DFT results

Within ωB97M-V//ωB97X-D3(BJ), an intermediate of the gas-phase ligand exchange Pt(CH3)3Cp + Zn(C2H5)2 → Pt(C2H5)(CH3)2Cp + Zn(C2H5)(CH3) (singlet, with both the old and the new bonds) (remark: not checked against measurements) is found to have an enthalpy at 298 K relative to the separated reactants of 78.4 kJ/mol. the reactant complex of the gas-phase oxidative addition CuCp + HCl → CuHCpCl (spin singlet) was studied in r²SCAN-D4//ωB97X-D3(BJ) (remark: not checked against measurements), where its enthalpy at 298 K relative to the separated reactants equals -87.1 kJ/mol. Within r²SCAN-D4//ωB97X-D3(BJ), the reactant complex of the gas-phase abstraction Al(C2H5)3 + Cl → Al(CH3CH)(C2H5)2 + HCl (doublet) (remark: not checked against measurements) is found to have an enthalpy at 298 K relative to the separated reactants of -265.9 kJ/mol. an intermediate in the gas-phase protonolysis reaction PtF6 + CH3CH2OH → Pt(CH3CH2O)F5 + HF (triplet, whose only reacting bonds are the old Pt-F and the new H-F) was studied in PBE0-D3(BJ)//ωB97X-D3(BJ) (remark: not checked against measurements; strong spin-orbit coupling is left out), where its enthalpy at 298 K relative to the separated reactants equals -42.8 kJ/mol.